First-principles data

Q: What does r2SCAN+rVV10 give for Cs4LiNi5S8 [P1] (middle pair) (remark: doubtful: the moment doesn't fit the electron count, so bands are partly filled on this k-mesh)?
A: The total magnetic moment per cell is 1.742 μB and the maximum atom-resolved spin moment is 0.265 μB.

Task: estimate the DFT-PBEsol result for CoZr<sub>2</sub>S<sub>4</sub> (010) [#8] (7.2 Å film).
Answer: DOS within ~0.2 eV of E<sub>F</sub> 0.348 states/eV per atom, spin polarization near the Fermi level -94.16 % and maximum atom-resolved spin moment 1.579 μB

Task: estimate the DFT (LDA) result for Rh<sub>3</sub>Ni<sub>3</sub>MnTa [#38] (remark: doubtful: it includes the strain energy of another functional's geometry).
Answer: mixing energy relative to TaMnRh<sub>6</sub> and TaMnNi<sub>6</sub> in the P4/mmm structure 17.53 meV/atom

Task: estimate the PET-OMat-S (machine-learned potential) result for Va<sub>Mo</sub><sup>0</sup> (site 2 of 2) in Mo<sub>3</sub>W<sub>5</sub> [#123] (32-atom cell, Mo-rich).
Answer: E<sub>form</sub> 3.5 eV

Task: estimate the SevenNet-0 (machine-learned potential) result for Hf substituting for Ti in Ag2Cu2TiS4 [I-42m] (1 in 4).
Answer: substitutional energy 0.0 eV

Q: What does HISS give for Zn<sub>4</sub>PdPt (100) [#12] (4.1 Å film) (remark: doubtful: it includes the strain energy of another functional's geometry)?
A: The surface energy γ is 1.1 J m⁻².

Task: estimate the DFT-PBEsol result for NiSc<sub>2</sub>As [#38].
Answer: bulk modulus B<sub>0</sub> 112 GPa

Q: What does DFT-PBEsol give for a neutral Ni vacancy (next to 4 Co, 6 Ni and 2 Pt) in Co2PtNi3 [Amm2] (36-atom cell, from the pure elements)?
A: The E<sub>form</sub> is 1.5 eV.

Q: What does DFT (LDA) give for Va<sub>Ba</sub><sup>0</sup> (8-fold site) in Ba<sub>2</sub>SiSe<sub>4</sub> [#40] (28-atom cell) (remark: doubtful: the moment doesn't fit the electron count, so bands are partly filled on this k-mesh)?
A: The total magnetic moment per cell is 1.497 μB and the maximum atom-resolved spin moment is 0.218 μB.

Task: estimate the DFT-PBEsol result for ScLa<sub>2</sub>Mg<sub>5</sub> (100) [#139] (5.0 Å film) (remark: doubtful: the cells may differ in a second way, such as a distortion that only some of them made, so their differences needn't come from the stated change).
Answer: DOS within ~0.2 eV of E<sub>F</sub> 0.807 states/eV per atom

Task: estimate the HSEsol result for Ga<sub>3</sub>In<sub>2</sub>AsSb<sub>4</sub> (11-20) [#160] (8.8 Å film).
Answer: E<sub>vac</sub> − E<sub>CBM</sub> 3.8 eV

Q: What does DFT-PBEsol give for Mn3N2 [I4/mmm]?
A: The length of lattice vector a is 2.815 Å and the lattice parameter c is 11.57 Å.
Experiment gives it a = 2.974, c = 12.126 Å (tetragonal).

Q: What does DFT-HSE06 give for Ni<sub>Ga</sub> (6-fold site) in monoclinic gallium(III) oxide (8.33% Ni) (remark: doubtful)?
A: The calculated max. energy gap near E<sub>F</sub> is 2.279 eV.
In experiments on undoped Ga2O3 (β, C2/m), the band gap is 4.8 eV (298 K).

Q: What does r2SCAN-L give for Va<sub>Zn</sub><sup>0</sup> (12-fold site) in Zn<sub>3</sub>Ir<sub>3</sub>Mg<sub>2</sub> [#38] (24-atom cell)?
A: The DOS within ~0.4 eV of E<sub>F</sub> is 0.655 states/eV per atom.

Q: What does r2SCAN+SOC give for Bi<sub>Cu</sub> in chalcopyrite copper indium telluride (1 in 8) (remark: doubtful: it includes the strain energy of another functional's geometry)?
A: The substitutional energy is 2.5 eV.

Q: What does r2SCAN+SOC give for the (110) surface of HfTi2C2N [I4mm] (4.4 Å film)?
A: The surface energy γ is 1.7 J m⁻².

Q: What does DFT (LDA) give for CrWB [#62]?
A: The DOS within ~0.4 eV of E<sub>F</sub> is 0.686 states/eV per atom.

Task: estimate the vdW-DF3-opt2 result for Pb<sub>Sr</sub> in Ag<sub>2</sub>SrS<sub>2</sub> [#164] (1 in 9).
Answer: substitutional energy 3.5 eV

Task: estimate the rVV10 result for an atomically thin sheet of Bi<sub>2</sub>Eu<sub>3</sub>S<sub>4</sub>F<sub>4</sub> [#139] (1 layer) (remark: doubtful).
Answer: DOS within ~0.2 eV of E<sub>F</sub> 2.182 states/eV per atom

Q: What does DFT-r2SCAN give for InAg<sub>4</sub>Au (100) [#12] (17.3 Å film)?
A: The calculated band gap is 0.0 eV.

Q: What does DFT-r2SCAN give for SiGe [#69]?
A: The mean atomic volume is 23 Å³ per atom.

Task: estimate the DFT-PBEsol result for Li substituting for Pd in Nb2Pd [P4/nmm] (1 in 8).
Answer: substitutional energy 1.0 eV

Task: estimate the DFT-r2SCAN result for the (101) surface of InBi [P4/nmm] (6.9 Å film).
Answer: work function Φ 4.1 eV

Q: What does DFT-PBEsol give for Co<sub>3</sub>RhRu<sub>2</sub> (11-20) [#156] (5.2 Å film)?
A: The avg. NN distance r<sub>NN</sub> is 2.409 Å, the slab thickness d between the centres of the outermost atoms is 3.990 Å and the minimum distance between any two atoms is 2.317 Å.